Simulation summary

HSE12s predicts that As1 S2 Se3 Zr4 (space group C2/m, monoclinic) (remark: doubtful: it includes the strain energy of another functional's geometry) has an alloy formation enthalpy from the C2/m parent compounds Zr4AsSe5 and Zr4AsS5 of -3.346 meV/atom.